Computed values

gaseous ReO2Cl⁻ (doublet, anion of: chlorodioxorhenium) was studied in ωB97X-D3(BJ), where its stockholder (Hirshfeld) charge on Re equals 0.18 e, its Hirshfeld partial charge on each oxygen atom equals -0.43 e, its stockholder (Hirshfeld) charge on Cl equals -0.32 e, its Re Hirshfeld spin population equals 0.82, its spin population (Hirshfeld) of each oxygen atom equals 0.04 and its Cl Hirshfeld spin population equals 0.10.

gaseous ReH4⁻ (quintet, anion of: rhenium tetrahydride) was studied in ωB97X-D3(BJ), where its stockholder (Hirshfeld) charge on Re equals -0.14 e, its Hirshfeld partial charge on each hydrogen atom equals -0.22 e, its Re Hirshfeld spin population equals 3.76 and its spin population (Hirshfeld) of each hydrogen atom equals 0.06.

Within ωB97X-D3(BJ), gaseous ReI2⁺ (quintet, cation of: rhenium diiodide) is found to have a stockholder (Hirshfeld) charge on Re of 0.58 e, a Hirshfeld partial charge on each iodine atom of 0.21 e, a Re Hirshfeld spin population of 3.52 and a spin population (Hirshfeld) of each iodine atom of 0.24.

gaseous Re(OH)3 (name: trihydroxorhenium) was studied in ωB97X-D3(BJ), where its stockholder (Hirshfeld) charge on Re equals 0.38 e, its q$_{Hirshfeld}$ per OH ligand equals -0.12 e, its Re Hirshfeld spin population equals 1.76 and its Hirshfeld spin population on each OH ligand equals 0.08.